Task: estimate the PBEsol+SOC result for Fe$_{5}$Co$_{6}$Si in Immm, #71.
Answer: net spin moment 1.9 μ_B/atom

Q: What does hybrid DFT (HSE06) give for a neutral Pt-on-Al antisite (Pt$_\text{Al}$) in MgPt$_{6}$Al in P4/mmm, #123 (32-atom supercell, referenced to the pure elements) (remark: doubtful: it includes the strain energy of another functional's geometry)?
A: The ΔE$_{f}$ is 3.8 eV.

Task: estimate the SCAN+rVV10 result for ScRhNiSi$_{3}$ in C2/m, #12.
Answer: DOS within ~0.4 eV of E$_{F}$ 0.351 states/eV per atom

Q: What does DFT (r2SCAN) give for Mg substituting for In in InGaZnO4 in R3m (1 in 4)?
A: The total magnetic moment per cell is 1 μ_B and the max. atomic spin moment m$_{s}$ is 0.097 μ_B.

Task: estimate the HISS+SOC result for Cu$_{2}$InSn(100) in Pmmn, #59 (8.2 Å thick film) (remark: doubtful: it includes the strain energy of another functional's geometry).
Answer: surface energy γ 0.9 J m-2

Q: What does HISS give for V$_{6}$AlSn in Pm$\bar{3}$, #200?
A: The calculated energy gap is 0.0 eV.

Q: What does r2SCAN0 give for YAgSeTe in C2/m, #12?
A: The calculated energy gap is 3.2 eV.

Task: estimate the PET-OMAD-S (machine-learned potential) result for Pb$_{5}$SSe$_{3}$Te(010) in Cm, #8 (8.7 Å thick film).
Answer: surface energy γ 0.3 J m-2

Task: estimate the BLYP result for NbAlC in P4/nmm, #129.
Answer: DOS within ~0.2 eV of E$_{F}$ 0.475 states/eV per atom

Q: What does hybrid DFT (HSE06) give for the (11-20) surface of CaLaNi4Ge2 in P-6m2 (6.1 Å film) (remark: doubtful)?
A: The DOS within ~0.2 eV of E$_{F}$ is 0.448 states/eV per atom.

Q: What does r2SCAN+D3(BJ)-ATM give for a Nb-for-Cd substitution (Nb$_\text{Cd}$) in Cu$_{2}$CdSiSe$_{4}$ in Pmn2$_{1}$, #31 (site fraction 1/4) (remark: doubtful: it includes the strain energy of another functional's geometry)?
A: The substitution energy is 2.0 eV.

Task: estimate the hybrid DFT (HSE06) result for Ba$_{5}$LaO$_{6}$ in C2/m, #12.
Answer: DOS within ~0.4 eV of E$_{F}$ 0.175 states/eV per atom

Task: estimate the MACE-MPA-0 (machine-learned potential) result for LuTaO4 in I41/a.
Answer: elastic constant C$_{11}$ 277.6 GPa, elastic constant C$_{12}$ 131.2 GPa, elastic constant C$_{13}$ 70.90 GPa, elastic constant C$_{33}$ 224.4 GPa and elastic constant C$_{44}$ 24.16 GPa

Task: estimate the hybrid DFT (HSE06) result for ordered Ta$_{1.5}$Nb$_{1.5}$Pt(10$\bar{1}$0) in R32, #155 (4.2 Å thick film).
Answer: DOS within ~0.2 eV of E$_{F}$ 0.648 states/eV per atom

Task: estimate the DFT (r2SCAN) result for ScTi$_{5}$Co$_{6}$ in Immm, #71.
Answer: DOS within ~0.4 eV of E$_{F}$ 0.536 states/eV per atom, spin polarisation of the electronic states near the Fermi level 61.13 % and max. atomic spin moment m$_{s}$ 1.382 μ_B

Task: estimate the r2SCAN+D4 result for a P-for-S substitution (P$_\text{S}$) (next to 2 Hg and 4 Mg) in ordered Mg$_{0.75}$Hg$_{0.25}$S in Cmmm, #65 (site fraction 1/16) (remark: doubtful: it includes the strain energy of another functional's geometry).
Answer: substitution energy 2.7 eV